DFT results

Formula, System, Method, Remark, E(s = 1.2 Å) − E(s = 0) [meV per 4-atom cell], E(s = 1.36 Å) − E(s = 0) [meV per 4-atom cell], E(s = 1.54 Å) − E(s = 0) [meV per 4-atom cell]
SnS-type PbGeSSe monolayer with Ge and S on top and Pb and Se on the bottom, "homogeneous ferroelectric switching, lattice constants fixed, s the path length over all atoms", r2SCAN+rVV10, not checked against measurements, 117.0, 36.8, 0.0